Calculated properties

Crystal, Space group, Theory, Remark, Excess enthalpy over a mechanical mixture of R3m CaPdAlGe and R3m CaAuAlGe [meV per atom]
Ca2PdAuAl2Ge2, Pm, r2SCAN, doubtful, -12.14
Ca4Pd3AuAl4Ge4, R3m, r²SCAN-L, doubtful: it includes the strain energy of another functional's geometry, -4.501